Computed values

## GaN(10-10) terminated by one OH per top Ga and one H per top N, after OH→Br substitution of 2.0 per nm², 0.99 nm² supercell
r2SCAN+rVV10 results
initial mean Bader charge of surface Ga later bonded to 1 added Br: 1.75 e
avg. Bader partial charge, surface Ga carrying 1 added Br, after modification: 1.62 e
initial mean bond distance to back-bonded N neighbours, intact bonds, for surface Ga that takes up 1 added Br: 1.946 Å
mean d(Ga–N) of intact back bonds, post-modification, surface Ga with 1 added Br: 1.936 Å

## surface formed by adsorbing HCl on bare Cu2O(111) at an areal density of 9.7 nm⁻², 1.24 nm² supercell
r2SCAN+rVV10 results
remark: a rebuilt layer, which a real surface needn't reach
initial mean Bader charge of surface Cu later bonded to 1 added Cl: 0.48 e
avg. Bader partial charge, surface Cu carrying 1 added Cl, after modification: 0.52 e
mean length of the intact back bonds to Cu, O before the modification (surface Cu bonded to 1 Cl of the added atoms): 2.354 Å
mean length of the intact back bonds to Cu, O after the modification (surface Cu bonded to 1 Cl of the added atoms): 2.469 Å